Calculated properties

- Sn2Pb2HgSe5 (Cm): r2SCAN meta-GGA (remark: doubtful: the cell and its end members may not have kept one structure) mixing enthalpy with respect to C2/m Sn₄HgSe₅ and C2/m Pb₄HgSe₅ -1.752 meV/atom